DFT results

DFT (PBEsol) predicts that SrSnTeO6 (space group P312) has a Debye temperature from elastic constants of 392.5 K.
DFT (PBEsol) predicts that Mg2AgGaSe4 (space group I-42m) has a Debye temperature from elastic constants of 217.7 K.
r2SCAN meta-GGA predicts that Co2PtAl3 (space group P2/m) has a Debye temperature from elastic constants of 497.1 K.
r2SCAN meta-GGA predicts that Zn4SSe2Te (space group Amm2) has a Debye temperature from elastic constants of 280.9 K.
r2SCAN meta-GGA gives ZnGa2SeTe3 (space group P1) a Debye temperature from elastic constants of 222.2 K.
MACE-MPA-0 (machine-learned potential) gives VW3B8 (space group P6/mmm) a Debye temperature from elastic constants of 647.6 K.
PET-OMat-S (machine-learned potential) gives Ta4Ru5Co (space group C2/m) a Debye temperature from elastic constants of 363.8 K.
DFT (PBEsol) predicts that TiTaNb3 (space group C2/m) has a Debye temperature from elastic constants of 266.6 K.
DFT (PBEsol) gives In3Al2N3P2 (space group Cm) a Debye temperature from elastic constants of 411.4 K.
DFT (PBEsol) predicts that Y6BiSe5 (space group C2/m) has a Debye temperature from elastic constants of 276.1 K.
EAM (force field) predicts that FeCo5Ni6 (space group Immm) has a Debye temperature from elastic constants of 424.1 K.